DFT results

| Compound | Case | Method | Remark | Charge state of lowest formation energy with E_F at the germanium valence band edge [e] | Thermodynamically stable charge state for E_F at the Ge CBM [e] |
|---|---|---|---|---|---|
| near-interface H interstitial in Al2O3/Ge(001) | 0.7 Å into the amorphous Al2O3 from interface 1, the upper (001) face of Ge against Al2O3, bonded to 1 O at charge +1, bonded to 1 O at charge -1 | TASK | one site in one model; shallow levels aren't counted; includes a wider rearrangement of the stack; the H stays a proton, with its electrons on the stack's own atoms; its depth differs with its charge | 1 | -1 |
| near-interface H interstitial in HfO2/Ge(001) | 0.2 Å into the amorphous HfO2 from interface 1, the upper (001) face of Ge against HfO2, bonded to 1 O at charge +1, bonded to 1 O at charge -1 | HISS | one site in one model; shallow levels aren't counted; includes a wider rearrangement of the stack; the H stays a proton, with its electrons on the stack's own atoms | 1 | -1 |